DFT results

Compound  Space group  Theory  Magnetization M [μB/atom]
Ni2Ir4GaAl intermetallic  P4/mmm, No. 123  DFT-PBEsol  0.34